amorphous In-Zn oxide (In:Zn = 1:5), O atom (bonded to 3 In and 1 Zn; 2.77 Å from the defect) at interstitial H (charge -1; as H on metal; nearest metals Zn at 1.6 Å, In at 1.9 Å, Zn at 2.2 Å, Zn at 3.1 Å and In at 3.2 Å) by HSE06 on r2SCAN geometries (remark: such values missed their lab check; a learned potential made the glass; usually not the lowest form at this charge; includes a lasting rearrangement of the glass) → C_Q(¹⁷O) -2.58 MHz
V_O in a-In-Ga-Zn-O (In:Ga:Zn = 10:1:1), 177-atom model no. 5, EF = E_CBM, chemical potential from ½O₂ by DFT-HSE06 (remark: a learned potential made the glass; not checked against measurements) → ΔEf of the most stable configuration among the sites, q = +2 1.08 eV